Computed values

compound & space group & system & theory & result \\
\hline
ordered Ba0.5Sr0.5RuO3 & Amm2 & +3% shear deformation between [001] and [010] & AM05 & mean density of states in a window of roughly ±0.2 eV centred on EF 0.600 states/eV per atom \\
CoPdSi2 & P2_1/m & +3.6% shear deformation between [100] and [010] & DFT-PBE & mean density of states in a window of roughly ±0.2 eV centred on EF 0.329 states/eV per atom; energy difference ΔE with respect to the unstrained lattice 5.485 meV/atom; τ_shear 3.636 GPa \\